DFT (r2SCAN) gives an O atom (neighbours Ga at 1.88 Å (which has 4 O), Ga at 1.91 Å (4 O), In at 2.30 Å (6 O), In at 2.34 Å (6 O); 3.99 Å from the defect) at an O vacancy holding one H (charge +1; as H on metal; the missing O was bonded to 3 In and 1 Ga; nearest metals In at 2.2 Å, In at 2.2 Å, In at 2.2 Å, Ga at 2.3 Å and Ga at 4.0 Å) in amorphous InGaO_x (In/Ga = 2/1) (remark: not checked against measurements; a learned potential made the glass; without the cell's charged background, about 0.2 eV higher per unit of positive charge; with the core hole its sign may differ) an initial-state oxygen 1s core-electron binding energy minus its mean value in the film without defects of 0.39 eV and an initial-state contribution to the O 1s binding energy shift, referenced to the same atom with no defect present of 0.51 eV.

DFT (r2SCAN) gives an O atom (bonded to 1 In and 2 Ga; 3.36 Å from the defect) at an O vacancy with two H 4.2 and 7.2 Å away (charge +2; as one H on metal and a hydroxyl; the missing O was bonded to 3 Ga; the metals nearest to the vacant site are Ga at 1.9 Å, Ga at 2.2 Å, Ga at 2.3 Å, Ga at 3.0 Å and Ga at 3.0 Å) in amorphous InGaO_x (In/Ga = 1/5) (remark: not checked against measurements; a learned potential made the glass; without the cell's charged background, about 0.2 eV higher per unit of positive charge; with the core hole its sign may differ) an initial-state oxygen 1s core-electron binding energy minus its mean value in the film without defects of -0.09 eV and an initial-state contribution to the O 1s binding energy shift, referenced to the same atom with no defect present of -0.28 eV.